Computed values

Formula  Space group  System  Theory  Remark  Result  lab value
Nb4Ag2O11  C2/m, No. 12  -  PBEsol  doubtful  hole effective mass mh* harmonically averaged over directions 2.819 m0  -
ordered MoS0.25Se1.25Te0.5  P3m1, No. 156  +1.6% (0001) biaxial strain  WC  doubtful: the gap is so narrow that the bands may be inverted  hole effective mass mh* harmonically averaged over directions 0.805 m0  -
ScGe2SbSe5  P3m1, No. 156  -  rev-vdW-DF2  doubtful  hole effective mass mh* harmonically averaged over directions 0.842 m0  -
Ti2PbSrO6  P4mm, No. 99  -  r²SCAN  -  hole effective mass mh* harmonically averaged over directions 0.522 m0  -
Li6S2HI  C2  -1.5% biaxial strain in the (001) plane  PBEsol  -  hole effective mass mh* harmonically averaged over directions 1.126 m0; total energy per atom referenced to zero strain 1.398 meV/atom; mean in-plane normal stress in the tension-positive convention -0.754 GPa  -
Li2TaNbO6  R3  +2.4% biaxial strain in the (0001) plane  LDA  -  hole effective mass mh* harmonically averaged over directions 2.159 m0  -
ordered InTe0.25Se0.25S0.5  -  2D form  optB86b-vdW  -  hole effective mass mh* harmonically averaged over directions 0.275 m0  -
AsAl2BN4  Cm, No. 8  external pressure of 2 GPa  SCAN  -  hole effective mass mh* harmonically averaged over directions 1.019 m0  -
rock-salt SrSe  Fm-3m, No. 225  uniaxial [001] strain of +1.2%  revPBE  -  hole effective mass mh* harmonically averaged over directions 0.435 m0  -
β-SiC  -  -  GLLB-SC  -  hole effective mass mh* harmonically averaged over directions 0.482 m0  hole mass 0.45 m_e (3C)
Sn2CdO3  C2/m, No. 12  uniaxial [010] strain of -2.4%  PBE  -  hole effective mass mh* harmonically averaged over directions 1.895 m0; total energy per atom referenced to zero strain 4.548 meV/atom; σ_uniaxial (tensile > 0) -3.278 GPa  -
SiSn  F-43m  -  rSCAN  -  hole effective mass mh* harmonically averaged over directions 0.106 m0  -
Hf3SiO8  Immm  -1.5% biaxial strain in the (100) plane  r²SCAN  -  hole effective mass mh* harmonically averaged over directions 1.664 m0; total energy per atom referenced to zero strain 7.234 meV/atom; mean in-plane normal stress in the tension-positive convention -6.737 GPa  -
PtSn3S6Se2  Cm, No. 8  external pressure of 3 GPa  PBE+D3(BJ)  -  hole effective mass mh* harmonically averaged over directions 0.496 m0  -
AlGaInN3  Cm, No. 8  -  PBE  doubtful  hole effective mass mh* harmonically averaged over directions 0.417 m0  -
rock-salt NaBr  -  -  PBEsol  -  hole effective mass mh* harmonically averaged over directions 0.955 m0  -